Simulation summary

Au on Si's site with added H near the interface of SiO2 on Si0.75Ge0.25(001) strained to Si, 3.6 Å into the Si0.75Ge0.25 from interface 1 by r²SCAN (remark: one site in one model; one charge is only metastable; not checked against measurements) => transition level above valence band of Si0.75Ge0.25 (+1/0) -0.26 eV, transition level above valence band of Si0.75Ge0.25 (-1/-2) 0.68 eV